Compound	Symmetry	System	Theory	Remark	Result
bare Cu2O(111)	-	Ga atom (in C2H6Ga; bonded to 2 C, and to 2 O of the surface) of reacted GaMe3 (split into C2H6Ga (on O) and CH3O (with O from the slab, with no bond to the surface)), coverage 0.81 per nm²	HSE06 ΔSCF on r2SCAN+rVV10 geometries	not checked against measurements; another termination may be more stable; the surface is metastable, as it has a lower form; includes a rearrangement of the slab; other products may be lower	core-level Ga 2p3/2 binding-energy shift (relative to Ga bonded to 3 C in gaseous GaMe3) -1.14 eV
ClF3 adsorbed on Si(111), with one CH3 on each top Si atom	-	coverage 0.87 per nm², reacted: split into FCl (unbound), CH3F (with CH3 from the surface, unbound) and F (on Si), 2 Cl-F bonds opened	HSE06-D3//r2SCAN+rVV10	not checked against measurements	reactive adsorption energy from the gas (negative if exothermic) -4.70 eV
clean (0001) surface of β-Si₃N₄	-	C atom (bonded to 3 H and N; C-N 1.50 Å) of intact adsorbed Sn(NMe2)4, at a coverage of 0.67/nm²	PBEsol ΔSCF on r2SCAN+rVV10 geometries	its lab check passed, but had no case like this; the surface is metastable, as it has a lower form	core-level C 1s binding energy (from the vacuum level of the adsorbate-free surface, calibrated to one measured line) 290.54 eV
O2 adsorbed on bare Ru(10-10)	-	coverage 1.09 per nm², intact	RPBE	the same calculation in r2SCAN+rVV10 missed its lab check; at best metastable, as a reacted form is lower in r2SCAN+rVV10	adsorption energy (negative if bound) -1.41 eV
metathesis reaction Mo(CH₂CHCH₂)₄ + AlH₃ → MoH(CH₂CHCH₂)₃ + AlH₂(CH₂CHCH₂) in the gas phase	-	-	ωB97M-V on a saddle from the learned potential OrbMol-v2	not checked against measurements; DFT didn't confirm this saddle	transition-state electronic energy relative to the separated reactants (singlet path, step 2 of 2) -44.5 kJ/mol
reaction Cu(hfac)(cod)(g) → Cu(s) + 41/4 C(s) + CO2(g) + 7/4 CH4(g) + 6 HF(g)	-	cod: 1,5-cyclooctadiene, hfac: hexafluoroacetylacetonate	r2SCAN+rVV10//rev-vdW-DF2	this method missed its lab check, putting depositions too far uphill	electronic reaction energy -5.52 eV; reaction free energy with each gas at 1 bar (200 °C) -11.06 eV; reaction free energy with each gas at 1 bar (300 °C) -12.12 eV; reaction free energy with each gas at 1 bar (400 °C) -13.16 eV
third transition state in the aqueous cleavage of the Ti-N bond of Ti(OH)3-NHTi(OH)3 (a cluster model of the oxidised surface of a nitride of Ti) by two HF	-	3 further explicit waters, etchant at 1 mol/L, its parts already together, a path on which the metal first binds the new group; at this point: Ti-N breaks	ωB97M-V/SMD//B3LYP-D4	-	Ti-N Wiberg bond order (bond to the leaving group) 0.09; intrinsic atomic orbital charge on the central Ti 1.57 e; intrinsic atomic orbital charge on the leaving N -0.86 e
clean m-HfO₂(1̄11)	-	one impact of a neutral 50 eV Ar atom, θ = 75°, impact parameters 1.67 Å to Hf at 0.9 Å below the top and 1.94 Å to O at 0.4 Å below the top, T = 0 K, depth z positive into the slab from the highest host atom, z < 0 above it	r2SCAN molecular dynamics	one trajectory, not a mean	gain in potential energy (at 133.2 fs) 1.63 eV; gain in potential energy (at 176.1 fs) 1.63 eV
ruthenium monosilicide	Pm3̄m	compressed along the [100] axis, cell otherwise free to relax	RPBE	-	true compressive stress (at 0.8% compressive strain) 3.49 GPa; true compressive stress (at 2% compressive strain) 9.10 GPa; true compressive stress (at 4% compressive strain) 19.5 GPa; true compressive stress (at 6% compressive strain) 31.5 GPa; true compressive stress (at 8% compressive strain) 44.6 GPa; true compressive stress (at 10% compressive strain) 58.5 GPa
metathesis reaction MoBr₄ + SiH(CH₃)₃ → MoHBr₃ + SiBr(CH₃)₃ in the gas phase	-	-	ωB97X-D3(BJ)	-	Mo-Br distance (reacting bond in the first reactant) 2.36 Å; Mo-Br Mayer bond order (reacting bond in the first reactant) 1.17; Hirshfeld charge on the Mo in the first reactant 0.49 e; Si-H distance (reacting bond in the second reactant) 1.49 Å; Si-H Mayer bond order (reacting bond in the second reactant) 0.94; Hirshfeld charge on the Si in the second reactant 0.36 e
added Ru atom in a-GeO₂	-	charge state q = 0, lowest-energy site per supercell, averaged over supercells	DD-PBE0 on r2SCAN geometries	not checked against measurements; a learned potential made the glass	solution energy (against a free Ru atom) -2.11 eV
α-quartz silicon dioxide	-	phosphorus–phosphorus complex (PSi–PSi), spin state with total moment 1 μB for defect charge +1 and 0 μB for defect charge 0	DD-r2SCAN	one charge is never the lowest (negative U); such values missed their lab check	relaxation energy (charge +1, from the geometry of charge 0) 2.23 eV; relaxation energy (charge 0, from the geometry of charge +1) 2.73 eV
bare Ge(100) in the p(2×2) buckled-dimer reconstruction	-	Cl atom (bonded to Ta; Cl-Ta 2.33 Å; one of 3 alike) of intact adsorbed TaCl5, at a coverage of 0.78/nm²	r2SCAN+rVV10	-	height above the adsorbate-free surface's top heavy atom 2.1 Å
beta-Ga2O3	C2/m	Pt on Ga's site, charge 0, spin 1/2, on the Ga site with 6 O at a mean 2.00 Å, about C1 symmetry, nucleus: Pt with 6 O at 2.01 to 2.29 Å, part of the defect and with the most spin	hybrid DFT (HSE06)	-	net spin on the atom (in its Voronoi cell) 0.634 electrons; net s spin on the atom (in its PAW sphere) 0.011 electrons; net p spin on the atom (in its PAW sphere) 0.001 electrons; net d spin on the atom (in its PAW sphere) 0.621 electrons
the transition state of the gas-phase protolysis NbH3Cp2 + HCl → NbH2Cp2Cl + H2	-	singlet path	ωB97X-D3(BJ)	-	H-H distance (forming bond) 0.78 Å; H-H Mayer bond order (forming bond) 0.81
near-interface Si vacancy with added H in an amorphous SiO₂/amorphous InGaZnO₄ stack	-	at a depth of 1.8 Å in amorphous SiO₂ from interface 1	DFT (r2SCAN)	one site in one model; includes a wider rearrangement of the stack; not checked against measurements	binding energy (positive if bound) relative to a free H atom (charge +1 before and after) 5.22 eV; binding energy (positive if bound) relative to a free H atom (charge 0 before and after) 4.76 eV; binding energy (positive if bound) relative to a free H atom (charge -1 before and after) 5.08 eV; binding energy (positive if bound) relative to a free H atom (Fermi level at the VBM of amorphous InGaZnO4) 5.21 eV; binding energy (positive if bound) relative to a free H atom (Fermi level at mid-gap of amorphous InGaZnO4) 5.19 eV
Al(dmap)I2 adsorbed on Al-terminated Ni2Al3(10-11)	-	dmap: 1-dimethylamino-2-propoxide	optB88-vdW//rev-vdW-DF2	the same calculation in rev-vdW-DF2 missed its lab check; some starts fell apart, so it may be short-lived	adsorption energy (negative if bound) -2.18 eV; formation energy (against Al(s), CH4(g), H2O(g), NH3(g), HI(g) and H2(g)) -1.73 eV
amorphous In-Ga-Zn oxide (In:Ga:Zn = 2:1:3)	-	O atom (bonded to 3 In and 1 Zn at 2.10 to 2.26 Å), defect-free, quenched sample 5	r2SCAN with semicore states	such values missed their lab check; a learned potential made the glass	quadrupole coupling C_Q of ¹⁷O 2.62 MHz
intergranular diffusion of Zr along the Σ5 (310)[001] symmetrical tilt boundary in fcc Cu	-	-	DFT (r2SCAN)	this method missed its lab check; may depend on the cell's width	migration barrier of the Zr interstitial or interstitialcy (along [001]) 1.99 eV
intergranular diffusion of Cu along the Σ5 (210)[001] symmetrical tilt boundary in fcc Ir	-	-	RPBE	the same calculation in r2SCAN missed its lab check	segregation energy from its most stable site in bulk Ir (negative if bound) -0.18 eV
aqueous [Zr(HPO4)2(OH)(H2O)2]⁻	-	pentagonal bipyramidal, singlet, ligand bound by 4 phosphoryl O, protonated at phosphoryl O ×2; ligand, in any protonation state: phosphate	ωB97M-V/SMD//B3LYP-D4 with 12 explicit outer waters	-	total intrinsic atomic orbital charge on the outer waters -0.02 e
gaseous GaCl(OiPr)	-	name: chloro(isopropoxo)gallium	binary-encounter-Bethe (BEB) theory on G0W0 levels//ωB97X-D3(BJ)	not checked against measurements	total electron-impact ionization cross section at 10 eV 0.118 Å²; total electron-impact ionization cross section at 12 eV 0.546 Å²; total electron-impact ionization cross section at 15 eV 2.29 Å²; total electron-impact ionization cross section at 20 eV 6.06 Å²; total electron-impact ionization cross section at 30 eV 11.3 Å²; total electron-impact ionization cross section at 50 eV 15.7 Å²
Al₃InP₄	P4̄3m	sulfur atom occupying a phosphorus lattice site (SP), atomically ordered alloy, each species in equilibrium with its pure elemental phase	rev-vdW-DF2 with HSE06 band edges	not checked against measurements	formation energy with Fermi level in mid gap -0.59 eV; most stable charge with Fermi level in mid gap 1 e
gallium antimonide	-	calcium atom occupying a gallium lattice site (CaGa)	r2SCAN+rVV10 with HSE06 band edges	a further charge may be stable; this method missed its lab check	only stable charge -1 e
interstitial H atom near the interface of HfO₂ with GaN(0001)	-	1.2 Å into the GaN from interface 1, the Ga face, (0001), of GaN against HfO2, bonded to 1 N at charge +1, bonded to 1 Ga + 1 Hf at charge -1, Fermi level at the VBM of GaN, against H2 molecules	HISS	one site in one model; includes a wider rearrangement of the stack; the H stays a proton, with its electrons on the stack's own atoms; not checked against measurements	formation energy (charge 0) 1.65 eV
OH-terminated AlN(0001) with H₂O replacing OH on one in four of the top Al atoms	-	surface O atom (bonded to 2 H and Al; donating an H bond to O; level with the adsorbate-free surface's top heavy atom) beside intact adsorbed SiH2Cl2, at a coverage of 1.00/nm²	r2SCAN ΔSCF on r2SCAN+rVV10 geometries	its lab check passed, but had no case like this; the slab has an unscreened polarization field; the surface is metastable, as it has a lower form; the slab's own field lowers the top's lines by roughly 0.55 eV against the substrate's; at best metastable, as a reacted form is lower; a bond of the surface opens	core-level O 1s binding energy (from the vacuum level of the adsorbate-free surface, calibrated to one measured line) 538.35 eV
GaAs(110) slab, initially bare, with Cl surface coverage of 11.8 atoms per square nanometre	-	removal of one surface atom as GaCl3(g), lateral cell area of 1.35 nm²	HSE06//r2SCAN+rVV10	not checked against measurements; a rebuilt layer, which a real surface needn't reach; an upper bound	removal energy (at the easiest site found, with any ligands taken from the surface) 0.42 eV
TiN(111) where the next N layer is entirely NH	-	reaction N-H* + SiH2Cl2 → N-SiH2Cl* + HCl (first ligand exchange), 0.93 nm² slab cell	rev-vdW-DF2//r2SCAN+rVV10	r2SCAN+rVV10 missed its lab check on barriers	activation barrier (from the adsorbed state) 0.49 eV; transition-state energy (relative to the separated reactants) 0.18 eV; reverse barrier (from an intermediate) 1.00 eV; overall barrier (largest rise from any state to a later one, desorption included) 0.49 eV
theta-Al2O3	C2/m	Hf on Al's site next to Hf on Al's site, charge +1, spin 1/2, on the Al site with 6 O at a mean 1.93 Å and the Al site with 6 O at a mean 1.93 Å, about Cs symmetry	PBEsol on HSE06 geometries	-	net spin on all the Al atoms 0.03 electrons; net spin on all the Hf atoms 0.67 electrons; net spin on all the O atoms 0.30 electrons
polar Pca2₁ phase of HfO₂ with 6.25 cat.% Nd and compensating vacancies on 1.56% of O sites	-	(111) thin film, +2% epitaxial strain, one Hf₃₀Nd₂O₆₃ SQS supercell, lowest unconstrained path found for ferroelectric switching of 32 f.u.	DFT (r2SCAN)	not checked against measurements	switching barrier 40.5 meV per formula unit
amorphous In-Ga-O with In:Ga = 1:5	-	Ga atom (bonded to 4 O at 1.81 to 1.86 Å) (the higher in coupling of 2 such), quenched structure 8, no defects	r2SCAN with semicore states	such values missed their lab check; a learned potential made the glass	quadrupole coupling C_Q of ⁷¹Ga 24.2 MHz
thermal ALD of Ni on Ni(111) from NiCp(NO), then HI, then H2	-	doses: 10 Pa for 2 s then 100 Pa for 10 s then 100 Pa for 10 s, with 5 s purges	a mean-field microkinetic model on r2SCAN+rVV10//rev-vdW-DF2 (worse than guessing on published processes)	this model missed its lab check; the model has no sink for the precursor's carbon, so any that stays limits growth; no sign that the precursor is stable; the window has gaps	highest temperature of the ALD window (scanned from 50 to 400 °C) 400 °C